Computed values

ordered In₀.₅Al₀.₅N (P3m1), biaxially strained by +1% in the (11-20) plane by r²SCAN -> computed minimum vertical band gap 1.242 eV; vs experiment: In0.5Al0.5N (alloy, wurtzite, P63mc): optical gap = 2.56 eV (film, sputtered on sapphire, degenerate n-type 10^20-10^21 cm-3, Burstein-Moss shifted)
Ge₃Pb₃C₂ (Pmm2) by r²SCAN -> formation energy 0.6 eV per atom
Mg2CdSc6Hg3 (Cmmm) by DFT-LDA -> computed energy gap 0.0 eV
CaMgAu2 (P4/mmm) by PET-OMat-S (machine-learned potential) -> wavenumber of the lowest-lying optical phonon at the Brillouin zone centre (negative if imaginary) 55.50 cm^-1